{"compound": "Mn2GaPaO6", "space_group": "R3", "method": "r²SCAN, with HSE06's ε∞", "static ε_r": 19.0}
{"compound": "CuB4O7", "space_group": "Cmcm, orthorhombic", "method": "r²SCAN+U, with HSE06's ε∞", "static ε_r": 7.3}
{"compound": "Cu3LaS3", "space_group": "P-31m, trigonal", "method": "HSE06 hybrid DFT", "static ε_r": 14.0}
{"compound": "Ag2CaSiSe4", "space_group": "I222, orthorhombic", "method": "r²SCANh", "static ε_r": 15.0}
{"compound": "LuYO4", "space_group": "Cm, monoclinic", "method": "HSE06 hybrid DFT", "static ε_r": 10.8}
{"compound": "zircon-type VErO4", "method": "HSE06 hybrid DFT", "static ε_r": 11.5}
{"compound": "Hf7Ba2O16", "space_group": "R-3, rhombohedral", "method": "r2SCAN meta-GGA", "static ε_r": 19.6}
{"compound": "Gd3InO6", "space_group": "R-3", "method": "r²SCAN, with HSE06's ε∞", "static ε_r": 12.4}